When WRuO4 (Cmmm) (-3% biaxial strain in the (010) plane, other dimensions held) is calculated with DFT-PBE, the mean distance to the nearest neighbour is 1.939 Å, the shortest distance from O to its first shell of neighbours is 1.888 Å and the longest distance from O to its first shell of neighbours is 2.000 Å.

We ran DFT-PBE on orthorhombic LiGeNbO5 (Pnma, No. 62) (-1.5% [100] uniaxial strain, lateral dimensions fixed) and found that its mean distance to the nearest neighbour is 1.808 Å, its shortest distance from O to its first shell of neighbours is 1.757 Å and its longest distance from O to its first shell of neighbours is 1.903 Å.

When Au5Cu3Sn8 (P2/m) (+2% uniaxial strain along [001], other dimensions held) is calculated with DFT-PBEsol, the mean distance to the nearest neighbour is 2.715 Å, the shortest distance from Au to its first shell of neighbours is 2.608 Å and the longest distance from Au to its first shell of neighbours is 2.922 Å.

We ran rev-vdW-DF2 on monoclinic WTe3O12 (Pm, No. 6) (at the lattice parameters of WMo3O12) and found that its mean distance to the nearest neighbour is 1.879 Å and its mean distance from the Te site to its 5 nearest neighbours is 1.959 Å.

We ran DFT-PBEsol on cubic BaCaMgTeO6 (F-43m, No. 216) (at the lattice parameters of BaSrMgTeO6) and found that its mean distance to the nearest neighbour is 2.128 Å and its mean distance from the Ca site to its 12 nearest neighbours is 2.835 Å.

When TaAsO5 (Pnma) (+1.2% shear strain between [100] and [001]) is calculated with DFT-PBE, the mean distance to the nearest neighbour is 1.760 Å, the shortest distance from Ta to its first shell of neighbours is 1.913 Å and the longest distance from Ta to its first shell of neighbours is 2.045 Å.

We ran DFT-PBE on cubic LaAg (Pm-3m, No. 221) (at the lattice parameters of LaHg) and found that its mean distance to the nearest neighbour is 3.393 Å and its mean distance from the Ag site to its 8 nearest neighbours is 3.393 Å.

We ran DFT-PBE on Ag3Pd3Sn2 (Pmm2) (on the lattice of Ag3Cu3Sn2) and found that its mean distance to the nearest neighbour is 2.836 Å and its mean distance from the Pd site to its 12 nearest neighbours is 2.894 Å.

When vacancy-ordered double perovskite cesium hafnium chloride (at the lattice parameters of Cs2GeCl6) is calculated with DFT-PBE, the mean distance to the nearest neighbour is 2.747 Å and the mean distance from the Hf site to its 6 nearest neighbours is 2.461 Å.

We ran DFT-PBEsol on trigonal Mo7CrN8 (P3m1, No. 156) (+3.6% biaxial strain in (0001), no Poisson relaxation) and found that its mean distance to the nearest neighbour is 2.124 Å, its shortest distance from Cr to its first shell of neighbours is 2.054 Å and its longest distance from Cr to its first shell of neighbours is 2.254 Å.

We ran DFT-PBE on CdB2ZrO6 (R-3) (+2% biaxial strain in the (0001) plane, other dimensions held) and found that its mean distance to the nearest neighbour is 1.570 Å, its shortest distance from O to its first shell of neighbours is 1.394 Å and its longest distance from O to its first shell of neighbours is 1.394 Å.

We ran DFT-PBE on an isolated sheet of HfZrS2Se2 (+1% equibiaxial in-plane strain) and found that its mean distance to the nearest neighbour is 2.605 Å, its height between the outermost atoms is 2.995 Å, its shortest distance from Se to its first shell of neighbours is 2.695 Å and its longest distance from Se to its first shell of neighbours is 2.721 Å.

We ran DFT-PBE on Mo6C5 (C2/m) (+1.6% biaxial strain in the (001) plane, other dimensions held) and found that its mean distance to the nearest neighbour is 2.069 Å, its shortest distance from C to its first shell of neighbours is 1.974 Å and its longest distance from C to its first shell of neighbours is 2.283 Å.

When BiRuO3 (R3c) (-3.6% biaxial strain in the (0001) plane, other dimensions held) is calculated with DFT-PBE, the mean distance to the nearest neighbour is 2.071 Å, the shortest distance from Ru to its first shell of neighbours is 2.013 Å and the longest distance from Ru to its first shell of neighbours is 2.021 Å.

We ran DFT-r2SCAN on selenospinel CuRh2Se4 (+1.6% biaxial strain in (001), no Poisson relaxation) and found that its mean distance to the nearest neighbour is 2.453 Å, its shortest distance from Rh to its first shell of neighbours is 2.501 Å and its longest distance from Rh to its first shell of neighbours is 2.508 Å.

When tetragonal HfNbO4 (I41/amd, No. 141) (+1.5% biaxial strain in (100), no Poisson relaxation) is calculated with DFT-PBE, the mean distance to the nearest neighbour is 2.198 Å, the shortest distance from Hf to its first shell of neighbours is 2.209 Å and the longest distance from Hf to its first shell of neighbours is 2.213 Å.